According to TASK, a regular Sn-Al bond with added 2 H near the interface of amorphous Al2O3 on SnO(001) (0.7 Å into the SnO from interface 1) (remark: one site in one model; shallow levels aren't counted; the passivant doesn't stay bonded at the defect; the defect moves or rebonds away from this site) has an equilibrium defect charge state across the full band gap of SnO of 2 e.